First-principles data

Formula & Space group & Functional & Result \\
\hline
β-tin(II) pyrophosphate & P$\bar{1}$, triclinic & r2SCAN & effective mass m$_{n}$* for electrons 17° away from [110] 0.79 m_0; electron effective mass at 26° from the normal to the bc plane 0.94 m_0; electron effective mass along a direction 6° from [001] 2.6 m_0 \\
Ti4CN3 & Pm-3m & r2SCAN & shear modulus 211 GPa; elastic modulus 509 GPa; transverse contraction ratio 0.21; theoretical density 5.30 g/cm3; bulk modulus 290 GPa; A^U 0.04 \\
monoclinic Sc$_{6}$BiTe$_{5}$ & C2/m, monoclinic & r2SCAN+rVV10 & mean Bi Bader volume 39.7 Å3; mean Sc Bader volume 12.6 Å3; mean Te Bader volume 38.0 Å3 \\
trigonal Mn$_{2}$RaF$_{6}$ & P$\bar{3}$1m, trigonal & r2SCAN+U & valence band effective density of states N$_{v}$ at 300 K 8.6e+20 cm⁻³; splitting between the top valence band and the next same-spin band 0.08 eV \\
monoclinic Pd$_{2}$Mg$_{3}$Ca$_{2}$ & C2/m, monoclinic & r2SCAN & bare conduction-electron plasma energy E$_{p}$ 5.05 eV; lowest bare plasma energy over all polarisations 4.57 eV; lowest plasmon excitation energy 8.78 eV; negative of the ratio of the real to the imaginary part of the permittivity at 633 nm 2.0; solar energy absorption of an opaque layer 25 %; visible transmittance T$_{vis}$ at a film thickness of 10 nm 50 % \\
orthorhombic In$_{2}$BaSe$_{4}$ & Cccm, orthorhombic & r2SCAN+rVV10 & stiffness matrix element C$_{11}$ 80.4 GPa; stiffness matrix element C$_{12}$ 18.0 GPa; stiffness matrix element C$_{13}$ 17.0 GPa; stiffness matrix element C$_{22}$ 46.3 GPa; stiffness matrix element C$_{23}$ 17.6 GPa; stiffness matrix element C$_{33}$ 48.0 GPa \\
CsNiPaSe3 & P21/m & r2SCAN+rVV10 & Ni-site μ$_{spin}$ magnitude (incl. SOC) 0.11 Bohr magnetons; Pa-site μ$_{spin}$ magnitude (incl. SOC) 0.19 Bohr magnetons; spin contribution to the total magnetic moment with SOC 0.11 μB per formula unit \\
Ba2Au4SnBi3 & P-4m2 & r2SCAN+rVV10 & ε$_{2}$^inter(0.5 eV) 67; ε$_{2}$^inter(0.75 eV) 28; ε$_{2}$^inter(1 eV) 20; ε$_{2}$^inter(1.25 eV) 19; ε$_{2}$^inter(1.5 eV) 19; ε$_{2}$^inter(2 eV) 18 \\